When an intermediate in the gas-phase ligand metathesis CuI + TiCl$_4$ → CuCl + TiCl$_3$I (singlet spin state, old bonds retained alongside the new) is calculated with PBE0-D3(BJ)//ωB97X-D3(BJ) (remark: not checked against measurements), the relative enthalpy at 298 K (vs. separated reactants) is -54.7 kJ mol⁻¹.
When a complex of a B monovacancy and a C-on-N substitution in boron nitride in F$\bar{4}$3m (charge state 0, S = 1, approximately C_3v symmetry) is calculated with hybrid DFT (HSE06) (remark: such values missed their lab check; not corrected for spin contamination), the ZFS parameter D (spin-spin only) is 4836 MHz and the absolute value of the rhombic ZFS parameter E (spin-spin part) is 0.00 MHz.
We ran harmonic transition-state theory on r2SCAN+rVV10//rev-vdW-DF2 on the reaction HCOOH* → HCO* + OH* on Ru(0001) precovered with 1.3 hfac per nm² (1.59 nm² cell, hfac: hexafluoroacetylacetonate) (remark: the same calculation in rev-vdW-DF2 missed its lab check on clean surfaces' barriers) and found that its log10 of the reverse rate coefficient in s⁻¹ per surface site at 300 °C, for unit coverages of the reacting species is 4.5.
When SiF$_2$(CH$_3$)(OSiH$_3$)(aq) + H$_3$PO$_4$(aq) → SiF$_2$(CH$_3$)(OP(O)(OH)$_2$)(aq) + SiH$_3$(OH)(aq) (1 mol dm⁻³ in pure water, undissociated forms, no explicit solvent) is calculated with r2SCAN-D4/SMD//B3LYP-D4 (remark: checked against only a few measurements), the Δ$_r$G(25 °C) is 17.8 kJ mol⁻¹.
When an O vacancy near the interface of a-Al$_2$O$_3$ on In$_2$O$_3$(001) in the bixbyite (Ia-3) structure (5.2 angstroms inside the Al$_2$O$_3$ (amorphous) from interface 1) is calculated with DFT (r2SCAN) (remark: one site in one model; one charge is only metastable; the defect moves or rebonds away from this site; a lower structure may be missing; the same calculation in HSE06 missed its lab check), the +2/0 ionization level above the VBM of bixbyite In$_2$O$_3$ is 3.88 eV.
We ran PBE0-D3(BJ)/SMD//B3LYP-D4 on the aqueous cleavage of the Ge-N bond of GeF3-NH2 (a cluster model of the oxidised surface of a nitride of Ge) by F⁻ (3 further explicit waters, etchant at 1 mol/L, associative path) (remark: this method missed its lab check) and found that its Gibbs free energy of the reactant complex relative to the separated reactants at 25 °C is 25.8 kJ mol⁻¹, its ΔG of the first intermediate (adduct) vs. separated reactants at 25 °C is -11.4 kJ mol⁻¹, its ΔG‡ of TS2 (2 H transfers) measured from the separated reactants at 25 °C is 1.8 kJ mol⁻¹, its G$_{rel}$ of intermediate 2 (adduct, 25 °C, reference: reactants at infinite separation) is -34.1 kJ mol⁻¹, its ΔG‡ of TS3 (step with 2 H transfers) with respect to the separated reactants at 25 °C is -29.9 kJ mol⁻¹ and its ΔG(INT3, adduct) vs. separated reactants at 25 °C is -46.1 kJ mol⁻¹.
When a single Au atom adsorbed on monolayer MoTe$_2$ is calculated with rev-vdW-DF2 (remark: the same calculation in r2SCAN+rVV10 missed its lab check on barriers), the minimum activation energy for surface diffusion by hopping is 0.145 eV.
When the aqueous cleavage of the Ge-O bond of GeCl2(OH)-OGeH3 (a cluster model of GeO2) by HF with H3O⁺ (3 further explicit waters, etchant at 1 mol/L, its parts already together, associative path) is calculated with PBE0-D3(BJ)/SMD//B3LYP-D4 (remark: this method missed its lab check), the Gibbs free energy of the reactant complex relative to the separated reactants at 25 °C is 21.8 kJ mol⁻¹.